DFT (r2SCAN) gives MoSi2-type OsAl₂ a static k value of 30.
DFT (r2SCAN) gives HgBeSe₂ in I-42d a static k value of 16.
r2SCAN+U and HSE06 predicts that Mg₁₄CoFeO₁₆ in P4/mmm has a static k value of 10.
r2SCAN and r2SCAN+rVV10 gives Mg₂Al₂Se₃S₂ in P-3m1 a static k value of 9.
r2SCAN+U and HSE06 predicts that Y₂AlVO₆ in P2₁/c has a static k value of 18.
DFT (r2SCAN) predicts that Cu₂MgRh₄S₈ in R-3m has a static k value of 21.
DFT (r2SCAN) gives Nd2SiO4Se in Pbcm a static k value of 21.
DFT (r2SCAN) predicts that TmAgSe2 in P212121 has a static k value of 16.
r2SCAN+U and HSE06 predicts that ScMoO₄ in Pbcn has a static k value of 35.
DFT (r2SCAN) gives Ba2SrSc2O6 in I4/mmm a static k value of 18.
r2SCAN and r2SCAN+rVV10 gives Ba2ZnP2 in Ibam a static k value of 20.
DFT (r2SCAN) gives SrY2Si3O10 in P-1 a static k value of 10.
r2SCAN and HSE06 gives SrTcO₃ in Pnma a static k value of 22.
r2SCAN and r2SCAN+rVV10 gives CsPrS₂ in R-3m a static k value of 12.
r2SCAN+U and HSE06 gives Bi₂NiAlO₆ in R3 a static k value of 31.
r2SCAN+U+rVV10 and HSE06 predicts that FeSb(PO4)2 in P21/m has a static k value of 15.
r2SCAN and HSE06 gives α-Co(dca)2 a static k value of 4.
r2SCAN and r2SCAN+rVV10 predicts that Sr₂Se₃ in C2/c has a static k value of 17.
r2SCAN and r2SCAN+rVV10 gives elpasolite caesium lithium yttrium chloride a static k value of 8.
r2SCAN and r2SCAN+rVV10 gives Sr₃TeS₂ in P-3m1 a static k value of 11.
r2SCAN+U and HSE06 gives Ba₂FeScO₅ in P2₁/m a static k value of 20.
DFT (r2SCAN) gives Rb₂ZnH₄ in Pnma a static k value of 7.
DFT (r2SCAN) gives InTaO4 in I41md a static k value of 38.
DFT (r2SCAN) gives HgZnS2 in P-4m2 a static k value of 16.